Formula	Symmetry	Case	Theory	Remark	Result
beta-silicon nitride	-	carbon incorporated on the nitrogen sublattice (site 1 of 2), 1/24 substitution	GGA-PBE	-	total magnetization of the cell 1 Bohr magnetons; highest spin moment of any atom 0.228 Bohr magnetons
zinc-blende GaAs	F-43m	Fe substituting for Ga, 1 in 16	LDA+U	doubtful	total magnetization of the cell 5.002 Bohr magnetons
rock-salt rubidium fluoride	Fm-3m	neutral fluorine vacancy, simulation box of 32 atoms	LDA	-	total magnetization of the cell 0.926 Bohr magnetons; highest spin moment of any atom 0.015 Bohr magnetons
calcium nitride fluoride	R-3m	neutral calcium vacancy, simulation box of 28 atoms	LDA	-	total magnetization of the cell 2 Bohr magnetons; highest spin moment of any atom 0.547 Bohr magnetons
Sr2MnO4	I4/mmm	neutral Cu interstitial, 28-atom cell	GGA-PBE	doubtful: the moment doesn't fit the electron count, so bands are partly filled on this k-mesh	total magnetization of the cell 0.778 Bohr magnetons; highest spin moment of any atom 2.609 Bohr magnetons
GeSi5N8	I-4	neutral N vacancy (next to 1 Ge and 2 Si), 28-atom cell	GGA-PBE	-	total magnetization of the cell 0.999 Bohr magnetons; highest spin moment of any atom 0.162 Bohr magnetons
Ba$_2$ZrTiO$_6$	P4mm	neutral oxygen vacancy (next to 2 Zr), simulation box of 30 atoms	WC	doubtful	total magnetization of the cell 0.462 Bohr magnetons; highest spin moment of any atom 0.117 Bohr magnetons
In3AlN4	Cm	Si substituting for N (site 3 of 4), 1 in 16	optB88-vdW	doubtful	total magnetization of the cell 0.092 Bohr magnetons; highest spin moment of any atom 0.038 Bohr magnetons
V$_2$SiN$_2$S$_2$	P-6m2	oxygen incorporated on the nitrogen sublattice (3-fold site), (0001) biaxial strain ε$_∥$ = -2.4% (ordered-cell indexing), 1 of 8 sublattice sites	r²SCAN	doubtful	total magnetization of the cell 0.000 Bohr magnetons; highest spin moment of any atom 0.003 Bohr magnetons
wurtzite magnesium oxide	P6$_3$mc	neutral magnesium vacancy, (0001)-oriented, in-plane biaxial strain of +2.25%, supercell size 36 atoms	GGA-PBE	-	total magnetization of the cell 2 Bohr magnetons; highest spin moment of any atom 0.357 Bohr magnetons
titanium dioxide-II	Pbcn	neutral titanium vacancy, simulation box of 24 atoms	GGA-PBEsol	-	total magnetization of the cell 4.001 Bohr magnetons; highest spin moment of any atom 0.539 Bohr magnetons
SnGe$_3$Si$_2$N$_8$	Pm	neutral nitrogen vacancy (site 4 of 8), simulation box of 28 atoms	r2SCAN+D3(BJ)-ATM	doubtful	total magnetization of the cell 0.500 Bohr magnetons; highest spin moment of any atom 0.032 Bohr magnetons
ordered Sn$_{0.75}$Ge$_{0.25}$O$_2$	Immm	neutral tin vacancy (site 2 of 2), simulation box of 24 atoms	PBE+D3(BJ)	-	total magnetization of the cell 3.989 Bohr magnetons; highest spin moment of any atom 0.373 Bohr magnetons
CdZn$_5$O$_6$	P3m1	copper incorporated on the zinc sublattice (site 1 of 5), 1/15 substitution	PBEsol+U	-	total magnetization of the cell 0.998 Bohr magnetons; highest spin moment of any atom 0.811 Bohr magnetons
ordered Ga$_{0.75}$Al$_{0.25}$N	Pm	neutral nitrogen vacancy (site 3 of 4), simulation box of 32 atoms	LDA	doubtful	total magnetization of the cell 0.410 Bohr magnetons; highest spin moment of any atom 0.044 Bohr magnetons
γ-lithium beryllium silicate	-	fluorine incorporated on the oxygen sublattice (site 1 of 2), x_F = 12.5%	WC	-	total magnetization of the cell 1 Bohr magnetons; highest spin moment of any atom 0.270 Bohr magnetons